fergusonite NbLuO₄, antisite Nb on the Lu sublattice (NbLu) by DD-RSH-CAM -> (1+/2+) level relative to the valence band maximum 3.57 eV, (1+/2+) level's depth below the conduction band minimum 2.73 eV, (0/1+) level relative to the valence band maximum 4.72 eV, (0/1+) level's depth below the conduction band minimum 1.57 eV, (1-/0) level relative to the valence band maximum 5.67 eV, (1-/0) level's depth below the conduction band minimum 0.63 eV
Ag2CdSnSe2S2 (Fmm2), Cd vacancy by DD-RSH-CAM (remark: further charges may be stable) -> (2-/0) level relative to the valence band maximum 0.58 eV, (2-/0) level's depth below the conduction band minimum 0.63 eV
monoclinic NdSO₅H (P2₁/c, monoclinic), Nd vacancy (VNd) by r2SCAN with HSE06 band edges (remark: 4f levels left out) -> (1-/0) level relative to the valence band maximum 2.01 eV, (1-/0) level's depth below the conduction band minimum 5.38 eV, (3-/1-) level relative to the valence band maximum 2.71 eV, (3-/1-) level's depth below the conduction band minimum 4.68 eV
orthorhombic SnAg₂SeS₂ (Cmc2₁, orthorhombic), F at the S position (FS) by hybrid DFT (HSE06) (remark: further charges may be stable) -> (1-/1+) level relative to the valence band maximum 0.94 eV, (1-/1+) level's depth below the conduction band minimum 0.10 eV
cubic AlIrFeTi (F-43m, cubic), H in an interstitial position (Hᵢ) by hybrid DFT (HSE06) -> (0/1+) level relative to the valence band maximum 0.69 eV, (0/1+) level's depth below the conduction band minimum 0.93 eV
hexagonal GaN, complex of Li in an interstitial position and Cd at the Ga position (Liᵢ–Cd_Ga) by hybrid DFT (HSE06) -> (0/1+) level relative to the valence band maximum 0.01 eV, (0/1+) level's depth below the conduction band minimum 3.18 eV
Li2Mg2(SO4)3 (Pbcn), Li vacancy by r2SCAN with HSE06 band edges (remark: further charges may be stable) -> (1-/0) level relative to the valence band maximum 2.05 eV, (1-/0) level's depth below the conduction band minimum 5.72 eV
monoclinic Ga₂Ca₃P₄ (C2/c, monoclinic), Eu at the Ca position (EuCa), Wyck. 4e, frac. coords [0, 0.1, 0.25] by r2SCAN with HSE06 band edges -> (0/1+) level relative to the valence band maximum 0.17 eV, (0/1+) level's depth below the conduction band minimum 1.51 eV
Mg2TeS (P3m1), F on S's site by hybrid DFT (HSE06) (remark: further charges may be stable) -> (1-/1+) level relative to the valence band maximum 2.08 eV, (1-/1+) level's depth below the conduction band minimum 0.31 eV
monoclinic TiBa₂S₄ (P2₁/m, monoclinic), native S interstitial (Sᵢ) by hybrid DFT (HSE06) -> (0/2+) level relative to the valence band maximum 0.36 eV, (0/2+) level's depth below the conduction band minimum 2.94 eV, (2-/0) level relative to the valence band maximum 2.68 eV, (2-/0) level's depth below the conduction band minimum 0.62 eV
monoclinic SI₂O₆ (C2/c, monoclinic), O vacancy (VO), 8f site at (0.22, 0.49, 0.14) by DD-RSH-CAM -> (1-/0) level relative to the valence band maximum 2.46 eV, (1-/0) level's depth below the conduction band minimum 1.49 eV, (2-/1-) level relative to the valence band maximum 3.13 eV, (2-/1-) level's depth below the conduction band minimum 0.81 eV
columbite Nb₂MgO₆, W at the Nb position (WNb) by hybrid DFT (HSE06) (remark: further charges may be stable) -> (0/1+) level relative to the valence band maximum 3.86 eV, (0/1+) level's depth below the conduction band minimum 1.45 eV, (1-/0) level relative to the valence band maximum 4.57 eV, (1-/0) level's depth below the conduction band minimum 0.74 eV, (3-/1-) level relative to the valence band maximum 4.80 eV, (3-/1-) level's depth below the conduction band minimum 0.51 eV